DFT results

MACE-MPA-0 (machine-learned potential) run on ZnFeCr₃AlSe₈ (space group R3m) (remark: not the ground state) finished: formation energy = -0.5 eV per atom
r2SCAN-L run on Pt₄BSi (space group C2/m) (remark: doubtful: it includes the strain energy of another functional's geometry) finished: formation energy = -0.4 eV per atom